Simulation summary

When CH<sub>3</sub> on Si-terminated NbSi<sub>2</sub>(10-12) with 6.5 Br atoms per nm² preadsorbed (slab area 1.53 × 10⁻¹⁴ cm² per cell) is calculated with rev-vdW-DF2 (remark: this method missed its lab check on clean surfaces; the surface itself rearranges), the adsorption energy (negative if bound) is -2.07 eV and the change in adsorption energy from the clean surface (positive if weaker) is 0.49 eV.

We ran rev-vdW-DF2 on Al(CH3)3 adsorbed on Al/Ir-terminated IrAl(110) precovered with 7.8 Cl per nm² (1.02 nm² cell) (remark: this method missed its lab check on clean surfaces; the layer rearranges into a higher form than its reference, and a lower one may exist; it may split as it lands) and found that its adsorption energy (negative if bound) is -0.87 eV.